## Ru$_4$Rh$_3$ (No. 139)
DFT-PBEsol results
N(E) within ~0.2 eV of E$_F$: 1.062 states/eV per atom

## 3R-tantalum(IV) sulfide (No. 160), +1% biaxial strain in the (0001) plane, other dimensions held
r2SCAN+D3(BJ) results
mean nearest-neighbour distance: 2.475 angstrom
minimum first-shell coordination distance d$_{min}$ of S: 2.474 angstrom
distance from sulfur to the furthest atom in its first coordination sphere: 2.477 angstrom